Q: What does r²SCAN+rVV10 give for P42/mnm TaO2(110) on F-43m BAs(111)B, fit 2?
A: The shortest distance across the interface is 2.14 angstrom and the interface dipole Δ is -0.678 eV.

Q: What does r²SCAN+rVV10 give for ZrMo₂ (110) [Fd3̄m] on top of mercuric fluoride (110) [Fm3̄m]?
A: The shortest distance across the interface is 2.09 angstrom and the interface dipole Δ is -1.81 eV.